Compound, Space group, System, Method, Density of states at the Fermi level [states/(eV atom)]
cubic CoSi2, "Fm-3m, no. 225", "Si randomly substituted for Co, concentration 9% on the cobalt sublattice, 2.9 per 100 sites overall", LDA on PBEsol geometries, 0.27